Calculated properties

Mg2ZrMnN4 in P2/m, no. 10 by PBEsol -> calculated band gap 0.0 eV
Cs4Ca2Cl4IBr3 in Amm2, no. 38, -0.5% uniaxial strain parallel to [010] by RS-DDH -> calculated minimum direct band gap 6.877 eV
MnRu2As in P4/mmm, no. 123, 120° spiral spin structure by HSE06 -> magnetization M 0.0 μ_B/atom
PbRhF6 in R-3m, no. 166 by AM05 -> mean density of states in a window of roughly ±0.2 eV centred on E_F 0.766 states/eV per atom